First-principles data

crystal; space group; method; electron-phonon coupling strength λ; electronic mean free path at room temperature [nm]
NbWGe₂Si₂; No. 65; r²SCAN; 0.236; 13.13